DFT results

Y17Bi6SbO36 (P1, No. 1) / r2SCANh / magnetic moment 0.0 μ_B/atom
Dy4Fe2N7 (C2/m) / r2SCAN / density 9.09 g cm⁻³ / D(EF) 0.279 per eV per atom
PdCuZn3 (Pnma, No. 62), (210)-oriented surface / r2SCAN / surface energy σ 1.2 J/m^2
Pd3InSb2 (Cmcm, No. 63), (110)-oriented surface / the study of adsorption in the RPA (on RPBE's orbitals and structures) / RPA energy of CO bound to a single surface atom minus that at its lowest-energy other site -0.15 eV
RuVTe3 (P2_1/m, No. 11), compare: mixture / RPBE / electronic band gap from the Hammer–Hansen–Nørskov (RPBE) functional 0.00 eV
Ba2GeP2 (P2_1/c, No. 14) / G0W0 with spin-orbit coupling / calculated band gap Eg 1.1 eV
ordered MgSe0.5S0.5 (I-42d, No. 122) / r2SCAN+rVV10 / compression modulus 56 GPa
K7Ca8Bi8MgCl48 (P1, No. 1) / PBEsol / cell volume per atom 31 Å³ per atom
Cu2SiTeS2 (Imm2) / r2SCAN / density 4.77 g cm⁻³ / E_coh 3.83 eV/atom
Rb2SrBr4 (Cmce, No. 64) / r2SCAN / density 3.24 g cm⁻³ / energy relative to competing phases 40 meV atom⁻¹ / E_coh 3.38 eV/atom
X2-Lu2SiO5 (C2/c) / the study of doping limits (r2SCAN, against HSE06's band edges) / n-type pinning energy below the CBM 0.46 eV
AgHg2GaS4 (I-4, No. 82) / HSE06 / calculated minimum direct energy gap 1.11 eV / calculated band gap including spin-orbit coupling 1.09 eV